According to optB88-vdW//rev-vdW-DF2, CH3CH(C)NCHCNC(CH2)CH2 adsorbed on Ni(111) (remark: the same calculation in rev-vdW-DF2 missed its lab check) has an E_f [CH4(g)/NH3(g)/H2(g) reference] of 8.78 eV.

According to RPBE//rev-vdW-DF2, SiH2 adsorbed on the Co/Si-terminated CoSi(100) surface (remark: the same calculation in rev-vdW-DF2 missed its lab check) has a formation energy relative to SiH4(g) and H2(g) of -0.47 eV.

According to DFT-r2SCAN, fluorine substituting for oxygen in amorphous indium gallium zinc oxide (In:Ga:Zn = 2:1:2) (at an O site with original Zn–O bonds of 2.03 and 2.08 Å and In–O bonds of 2.11 and 2.25 Å, EF at the CBM, referenced to ½F2 and ½O2) (remark: a learned potential made the glass; not checked against measurements; one site in one model; includes a lasting rearrangement of the glass) has a defect formation energy E^f[X^q] for q = +1 of -1.48 eV.

According to r2SCAN+rVV10//rev-vdW-DF2, CNH2 adsorbed at the Al-terminated γ-TiAl(110) surface (remark: the same calculation in rev-vdW-DF2 missed its lab check; the slab's lower magnetic state isn't used) has an E_f [CH4(g)/NH3(g)/H2(g) reference] of 1.08 eV.